With DFT (r2SCAN), we obtain for tetragonal silicon disulfide (+1.12% [110]/[001] shear strain) a ⟨d_NN⟩ of 2.137 Å, a shortest S–neighbor distance in the first coordination shell of 2.136 Å and a first-shell S bond distance (max.) of 2.140 Å.
Calculations on orthorhombic As4Ba3Pd (No. 71) with BEEF-vdW yield an average volume per atom of 31.6 Å3/atom.
Calculations on KCd2InTe2Se2 (Fmm2) with DFT (PBEsol) yield a compression modulus of 24 GPa.
With rVV10, we obtain for tetragonal beryllium selenide (BeSe) (No. 129) (uniaxial strain ∥ [100]: +1%, transverse dimensions constant) a lowest zone-center optical phonon frequency (negative if imaginary) of 123.8 cm^-1.
Calculations on orthorhombic GeNi2Sc2 (No. 71) ((010) plane strained biaxially by +2%) with PET-OMAD-S (machine-learned potential) yield an average volume per atom of 15.7 Å3/atom.
With hybrid DFT (HSE06), we obtain for Pb6SSe5 (C2/m) (+1% biaxial strain in the (100) plane) a calculated E_g of 0.72 eV.
Calculations on tetragonal GaIrZr4 (No. 97) with DFT (r2SCAN) yield an average volume per atom of 20.1 Å3/atom.
Calculations on Ti4GaC2S (P-6m2) with DFT (r2SCAN) yield a formation enthalpy of -1.17 eV/atom.
With DFT (r2SCAN), we obtain for trigonal GeO6SiSn (No. 149) ((0001) plane strained biaxially by -4.5%) (remark: without LO-TO splitting) an ω_max(Γ) of 846 cm^-1.
Calculations on monoclinic Mg4S4SeTeZn2 (No. 8) with hybrid DFT (HSE06) yield an average volume per atom of 23.8 Å3/atom.
With MACE-MPA-0 (machine-learned potential), we obtain for rhombohedral BiLi2O6Ta (No. 146) a compression modulus of 104 GPa.
With DFT (PBEsol), we obtain for hexagonal AgGaHf (No. 187) a Debye temperature from elastic wave velocities of 307.8 K.